First-principles data

HSE12s predicts that the neutral O self-interstitial in Fe3 Li1 O12 Sr4 in Im-3m (40 atoms/cell) has a maximum atom-resolved spin moment of 3.446 μB. r2SCAN+D4 gives a neutral In vacancy (site 4 of 4) in In4Al3P7 in R3m (42-atom cell) a maximum atom-resolved spin moment of 0.462 μB. HSE06 hybrid DFT predicts that the (010) surface of Ca2MnBiO6 in C2/m (5.6 Å film) (remark: not the ground state) has a maximum atom-resolved spin moment of 1.956 μB. DFT-LDA predicts that Cu2 Ge3 O8 in C2/m (remark: not the ground state) has a maximum atom-resolved spin moment of 0.611 μB.